## TiO2:N,F (rutile, 1 N_O + 1 F_O in 16 f.u.), lowest arrangement found, stress-free, space group Fmm2, the ideal rutile cell's axes a ≤ b, single domain at 0 K and fixed strain
PBEsol results
remark: the same calculation in r2SCAN+rVV10 missed its lab check; a very soft mode makes the permittivity uncertain along one axis; functionals disagree over twofold along one direction; functionals disagree on how polar it is; the cell is polar, so this may be a frozen ferroelectric's response; undoped rutile TiO2 comes out much too soft
lowest principal value of the static dielectric constant κ: 145
middle eigenvalue of the static dielectric tensor: 206
largest principal zero-frequency dielectric constant: 920

## perovskite SrTiO3 with 5 Ca for Sr in 8 formula units, one quasi-random cell, stress-free, space group Pm, pseudocubic axes a ≤ b ≤ c, single domain at 0 K and fixed strain
LDA results
remark: the same calculation in r2SCAN+rVV10 missed its lab check; the perovskite cell's tilts and polarity may come from its cation order; the cell is polar, so this may be a frozen ferroelectric's response; omits the quantum motion that keeps real SrTiO3 non-polar
lowest principal value of the static dielectric constant κ: 140
middle eigenvalue of the static dielectric tensor: 189
largest principal zero-frequency dielectric constant: 211

## rutile TiO2 with 1 In for Ti and 1 Cl for O in 8 formula units, lowest arrangement found, stress-free, space group Cm, the ideal rutile cell's axes a ≤ b, single domain at 0 K and fixed strain
r²SCAN+rVV10 with PBEsol's Born charges and ε∞ results
remark: this method missed its lab check; a very soft mode makes the permittivity uncertain along one axis; the cell is polar, so this may be a frozen ferroelectric's response; undoped rutile TiO2 comes out much too soft
lowest principal value of the static dielectric constant κ: 22.9
middle eigenvalue of the static dielectric tensor: 48.3
largest principal zero-frequency dielectric constant: 630

## anatase TiO2 co-doped with 1 Sr substituting for Ti and 2 interstitial H per 16 formula units, most stable of the configurations tested, unstressed C2 structure, axes as in ideal anatase with a ≤ b, single-domain constant-strain values at 0 K
LDA results
remark: the same calculation in r2SCAN+rVV10 missed its lab check
lowest principal value of the static dielectric constant κ: 25.2
middle eigenvalue of the static dielectric tensor: 38.3
largest principal zero-frequency dielectric constant: 40.7

## anatase TiO2 co-doped with 4 In and 4 Ta on Ti sites per 8 formula units, lowest-energy arrangement identified, zero stress, space group P2/c, ideal anatase setting with a ≤ b, monodomain, clamped (constant-strain) response at 0 K
PBEsol results
remark: the same calculation in r2SCAN+rVV10 missed its lab check
lowest principal value of the static dielectric constant κ: 10.7
middle eigenvalue of the static dielectric tensor: 12.4
largest principal zero-frequency dielectric constant: 13.6

## rutile-based superlattice of TiO2 and HfO2 layered parallel to the (110) plane, period of 2 + 2 cation planes, zero-stress cell, P-1 symmetry, axes of the ideal rutile cell with a ≤ b, single domain, constant strain, T = 0 K
PBEsol results
remark: the same calculation in r2SCAN+rVV10 missed its lab check; undoped rutile TiO2 comes out much too soft
lowest principal value of the static dielectric constant κ: 23.6
middle eigenvalue of the static dielectric tensor: 44.3
largest principal zero-frequency dielectric constant: 86.1

## rutile TiO2 with 1 Al for Ti and 1 V for Ti in 8 formula units, lowest arrangement found, stress-free, space group P1, the ideal rutile cell's axes a ≤ b, single domain at 0 K and fixed strain
PBEsol results
remark: the same calculation in r2SCAN+rVV10 missed its lab check; the cell is polar, so this may be a frozen ferroelectric's response; undoped rutile TiO2 comes out much too soft
lowest principal value of the static dielectric constant κ: 51.7
middle eigenvalue of the static dielectric tensor: 53.9
largest principal zero-frequency dielectric constant: 72.2

## Hf-substituted perovskite SrTiO3 (1 Hf on Ti sites per 8 formula units), stress-free, space group R3, pseudocubic axes a ≤ b ≤ c, single domain at 0 K and fixed strain
LDA results
remark: the same calculation in r2SCAN+rVV10 missed its lab check; the cell is polar, so this may be a frozen ferroelectric's response; omits the quantum motion that keeps real SrTiO3 non-polar
lowest principal value of the static dielectric constant κ: 117
middle eigenvalue of the static dielectric tensor: 133
largest principal zero-frequency dielectric constant: 133

## (Al, F) co-doped rutile TiO2 with 1 Al replacing Ti and 1 F replacing O in 8 formula units, pseudomorphic (101) film on SnO2, lowest-energy arrangement identified, space group P1, parent rutile axes, single-domain constant-strain response at 0 K
PBEsol results
remark: the same calculation in r2SCAN+rVV10 missed its lab check; for one orientation of the dopants; the cell is polar, so this may be a frozen ferroelectric's response; undoped rutile TiO2 comes out much too soft
lowest principal value of the static dielectric constant κ: 38.2
middle eigenvalue of the static dielectric tensor: 58.1
largest principal zero-frequency dielectric constant: 109

## TiO2:Mg,Ta (rutile, 1 Mg_Ti + 2 Ta_Ti in 8 f.u.), minimum-energy arrangement among those tried, cell and ions relaxed to zero stress, Imm2, a ≤ b along the undistorted rutile axes, single-domain state, fixed cell, 0 K
LDA results
remark: the same calculation in r2SCAN+rVV10 missed its lab check; functionals disagree on how polar it is; the cell is polar, so this may be a frozen ferroelectric's response; undoped rutile TiO2 comes out much too soft
lowest principal value of the static dielectric constant κ: 107
middle eigenvalue of the static dielectric tensor: 141
largest principal zero-frequency dielectric constant: 469

## anatase (TiO2)_8 containing 2 substitutional Si at Ti positions, single SQS, relaxed to zero stress, space group C2/m, ideal anatase axes with a ≤ b, single domain at 0 K and constant strain
LDA results
remark: the same calculation in r2SCAN+rVV10 missed its lab check
lowest principal value of the static dielectric constant κ: 21.6
middle eigenvalue of the static dielectric tensor: 30.5
largest principal zero-frequency dielectric constant: 32.1

## (In, F) co-doped rutile TiO2 with 1 In replacing Ti and 1 F replacing O in 8 formula units, lowest-energy configuration found, relaxed at zero stress, space group Cm, ideal rutile axes a ≤ b, single domain, clamped, 0 K
PBEsol results
remark: the same calculation in r2SCAN+rVV10 missed its lab check; a very soft mode makes the permittivity uncertain along one axis; the cell is polar, so this may be a frozen ferroelectric's response; undoped rutile TiO2 comes out much too soft
lowest principal value of the static dielectric constant κ: 71.6
middle eigenvalue of the static dielectric tensor: 183
largest principal zero-frequency dielectric constant: 402

## Al-doped rutile TiO2 with 2 Al replacing Ti and 1 O vacancy per 16 formula units, lowest arrangement found, (101) film strained 50% of the way to the lattice of IrO2, space group Cm, the ideal rutile cell's axes, single domain at 0 K and fixed strain
r²SCAN+rVV10 with PBEsol's Born charges and ε∞ results
remark: this method missed its lab check; the rutile cell can't hold a distortion that may lower it; a very soft mode makes the permittivity uncertain normal to the film; functionals give different space groups; for one orientation of the dopants; the cell is polar, so this may be a frozen ferroelectric's response; undoped rutile TiO2 comes out much too soft
lowest principal value of the static dielectric constant κ: 61.8
middle eigenvalue of the static dielectric tensor: 117
largest principal zero-frequency dielectric constant: 710

## SrTiO3 (perovskite), (111) film clamped to the lattice of CaRuO3, space group P-1, pseudocubic axes a ≤ b ≤ c, single domain at 0 K and fixed strain
LDA results
remark: the same calculation in r2SCAN+rVV10 missed its lab check; functionals disagree over twofold along one direction; omits the quantum motion that keeps real SrTiO3 non-polar
lowest principal value of the static dielectric constant κ: 145
middle eigenvalue of the static dielectric tensor: 180
largest principal zero-frequency dielectric constant: 227

## Ba-substituted perovskite SrTiO3 (1 Ba on Sr sites per 4 formula units), (001) film at +1% biaxial strain, space group Pm, pseudocubic axes a ≤ b, single domain at 0 K and fixed strain
LDA results
remark: the same calculation in r2SCAN+rVV10 missed its lab check; for one orientation of the dopants; the cell is polar, so this may be a frozen ferroelectric's response; omits the quantum motion that keeps real SrTiO3 non-polar
lowest principal value of the static dielectric constant κ: 76.6
middle eigenvalue of the static dielectric tensor: 152
largest principal zero-frequency dielectric constant: 176

## Ruddlesden-Popper-type Ba3Zr2O7, (001) film at 0% biaxial strain, space group Cmcm, the ideal Ruddlesden-Popper cell's axes a ≤ b, single domain at 0 K and fixed strain
PBEsol results
remark: not checked against measurements; functionals give different space groups
lowest principal value of the static dielectric constant κ: 25.7
middle eigenvalue of the static dielectric tensor: 48.4
largest principal zero-frequency dielectric constant: 57.4

## Sc-doped rutile TiO2 with 2 Sc replacing Ti and 1 O vacancy per 8 formula units, lowest-energy ordering found, (110) film commensurate with its SnO2 substrate, monoclinic Cm, ideal rutile axes chosen so that a ≤ b, single domain, mechanically clamped response at 0 K
r²SCAN+rVV10 with PBEsol's Born charges and ε∞ results
remark: this method missed its lab check; for one orientation of the dopants; the cell is polar, so this may be a frozen ferroelectric's response; undoped rutile TiO2 comes out much too soft
lowest principal value of the static dielectric constant κ: 28.7
middle eigenvalue of the static dielectric tensor: 70.8
largest principal zero-frequency dielectric constant: 79.6

## anatase (TiO2)_8 containing 4 substitutional Zr at Ti positions, one special quasirandom structure, stress-free, space group P21, ideal anatase axes ordered a ≤ b, monodomain, fixed strain, T = 0 K
PBEsol results
remark: the same calculation in r2SCAN+rVV10 missed its lab check; functionals disagree on how polar it is; the cell is polar, so this may be a frozen ferroelectric's response
lowest principal value of the static dielectric constant κ: 18.8
middle eigenvalue of the static dielectric tensor: 36.5
largest principal zero-frequency dielectric constant: 62.4

## rock-salt MgO with 4 Be for Mg in 16 formula units, one quasi-random cell, (001) film at +2% biaxial strain, space group P1, pseudocubic axes a ≤ b, single domain at 0 K and fixed strain
r²SCAN+rVV10 with PBEsol's Born charges and ε∞ results
remark: this method missed its lab check; r2SCAN+rVV10 misses the rise in permittivity seen in real (Be,Mg)O films
lowest principal value of the static dielectric constant κ: 8.50
middle eigenvalue of the static dielectric tensor: 10.3
largest principal zero-frequency dielectric constant: 11.7

## Zr-substituted perovskite SrTiO3 (1 Zr on Ti sites per 4 formula units), (001) epilayer lattice-locked to SrRuO3, P1 symmetry, pseudocubic axes ordered a ≤ b, one domain, strain held constant at 0 K
PBEsol results
remark: the same calculation in r2SCAN+rVV10 missed its lab check; functionals give different space groups; for one orientation of the dopants; the cell is polar, so this may be a frozen ferroelectric's response; omits the quantum motion that keeps real SrTiO3 non-polar
lowest principal value of the static dielectric constant κ: 45.1
middle eigenvalue of the static dielectric tensor: 433
largest principal zero-frequency dielectric constant: 463

## rutile cell of 16 TiO2 formula units with 1 Ti replaced with Be and 2 H inserted interstitially, minimum-energy configuration among those tried, relaxed to σ = 0, SG P1, ideal rutile axes a ≤ b, one domain, 0 K, constant strain
LDA results
remark: the same calculation in r2SCAN+rVV10 missed its lab check; the rutile cell is partly reconstructed; the rutile cell can't hold a distortion that may lower it; the cell is polar, so this may be a frozen ferroelectric's response; undoped rutile TiO2 comes out much too soft
lowest principal value of the static dielectric constant κ: 79.5
middle eigenvalue of the static dielectric tensor: 93.0
largest principal zero-frequency dielectric constant: 168

## Ruddlesden-Popper Sr3Ti2O7 with 4 Ba for Sr in 2 formula units, lowest arrangement found, stress-free, space group Fmm2, the ideal Ruddlesden-Popper cell's axes a ≤ b, single domain at 0 K and fixed strain
PBEsol results
remark: the same calculation in r2SCAN+rVV10 missed its lab check; functionals disagree over twofold along one direction; functionals disagree on whether it's polar; the cell is polar, so this may be a frozen ferroelectric's response
lowest principal value of the static dielectric constant κ: 28.5
middle eigenvalue of the static dielectric tensor: 120
largest principal zero-frequency dielectric constant: 220

## Al-doped rutile TiO2 with 2 Al replacing Ti and 1 O vacancy per 8 formula units, lowest-energy configuration found, (101) film under -2% biaxial strain, space group P1, ideal rutile axes, single domain, 0 K, constant strain
r²SCAN+rVV10 with PBEsol's Born charges and ε∞ results
remark: this method missed its lab check; undoped rutile TiO2 comes out much too soft
lowest principal value of the static dielectric constant κ: 26.6
middle eigenvalue of the static dielectric tensor: 35.5
largest principal zero-frequency dielectric constant: 61.2

## rutile cell of 8 TiO2 formula units with 1 Ti replaced with Lu and 1 H inserted interstitially, minimum-energy configuration among those tried, relaxed to σ = 0, SG P1, ideal rutile axes a ≤ b, one domain, 0 K, constant strain
r²SCAN+rVV10 with PBEsol's Born charges and ε∞ results
remark: this method missed its lab check; undoped rutile TiO2 comes out much too soft
lowest principal value of the static dielectric constant κ: 35.4
middle eigenvalue of the static dielectric tensor: 77.3
largest principal zero-frequency dielectric constant: 110

## CaZrO3 (perovskite), stress-free Pnma structure, pseudocubic axes a ≤ b ≤ c, single domain, 0 K, constant strain
PBEsol results
lowest principal value of the static dielectric constant κ: 30.8
middle eigenvalue of the static dielectric tensor: 32.5
largest principal zero-frequency dielectric constant: 56.7

## Hf-substituted perovskite SrTiO3 (2 Hf on Ti sites per 8 formula units), one quasi-random cell, stress-free, space group Cc, pseudocubic axes a ≤ b ≤ c, single domain at 0 K and fixed strain
r²SCAN+rVV10 with PBEsol's Born charges and ε∞ results
remark: this method missed its lab check; a very soft mode makes the permittivity uncertain along one axis; functionals give different space groups; the cell is polar, so this may be a frozen ferroelectric's response; omits the quantum motion that keeps real SrTiO3 non-polar
lowest principal value of the static dielectric constant κ: 49.3
middle eigenvalue of the static dielectric tensor: 246
largest principal zero-frequency dielectric constant: 417

## TiO2 (anatase), single-domain (101) film, -3% epitaxial strain, C2/m phase, parent anatase axes, T = 0 K, fixed strain
r²SCAN+rVV10 with PBEsol's Born charges and ε∞ results
remark: this method missed its lab check
lowest principal value of the static dielectric constant κ: 22.4
middle eigenvalue of the static dielectric tensor: 36.7
largest principal zero-frequency dielectric constant: 64.1

## anatase TiO2 with 3 Sc_Ti + 1 Sc_i per 16 f.u., most stable of the configurations tested, unstressed P1 structure, axes as in ideal anatase with a ≤ b, single-domain constant-strain values at 0 K
LDA results
remark: the same calculation in r2SCAN+rVV10 missed its lab check; the cell is polar, so this may be a frozen ferroelectric's response
lowest principal value of the static dielectric constant κ: 20.9
middle eigenvalue of the static dielectric tensor: 86.3
largest principal zero-frequency dielectric constant: 117

## perovskite SrTiO3 with 1 C for Ti in 4 formula units, stress-free, space group P1, pseudocubic axes a ≤ b ≤ c, single domain at 0 K and fixed strain
r²SCAN+rVV10 with PBEsol's Born charges and ε∞ results
remark: this method missed its lab check; the cell is polar, so this may be a frozen ferroelectric's response; omits the quantum motion that keeps real SrTiO3 non-polar
lowest principal value of the static dielectric constant κ: 32.7
middle eigenvalue of the static dielectric tensor: 51.5
largest principal zero-frequency dielectric constant: 72.8

## TiO2 (rutile phase, 8-f.u. supercell, 1 Ti replaced with Zr), (110) film at -2% biaxial strain, space group Imm2, the ideal rutile cell's axes a ≤ b, single domain at 0 K and fixed strain
LDA results
remark: the same calculation in r2SCAN+rVV10 missed its lab check; for one orientation of the dopants; the cell is polar, so this may be a frozen ferroelectric's response; undoped rutile TiO2 comes out much too soft
lowest principal value of the static dielectric constant κ: 71.3
middle eigenvalue of the static dielectric tensor: 90.2
largest principal zero-frequency dielectric constant: 113

## rutile TiO2 with 1 Al for Ti and 1 Sb for Ti in 16 formula units, lowest arrangement found, stress-free, space group Fmm2, the ideal rutile cell's axes a ≤ b, single domain at 0 K and fixed strain
LDA results
remark: the same calculation in r2SCAN+rVV10 missed its lab check; functionals disagree over twofold along one direction; the cell is polar, so this may be a frozen ferroelectric's response; undoped rutile TiO2 comes out much too soft
lowest principal value of the static dielectric constant κ: 131
middle eigenvalue of the static dielectric tensor: 145
largest principal zero-frequency dielectric constant: 225

## rutile-based superlattice of TiO2 and GeO2 layered parallel to the (001) plane, 1 and 1 cation planes in turn, stress-free, space group Cmmm, the ideal rutile cell's axes a ≤ b, single domain at 0 K and fixed strain
r²SCAN+rVV10 with PBEsol's Born charges and ε∞ results
remark: this method missed its lab check; undoped rutile TiO2 comes out much too soft
lowest principal value of the static dielectric constant κ: 22.4
middle eigenvalue of the static dielectric tensor: 35.3
largest principal zero-frequency dielectric constant: 99.8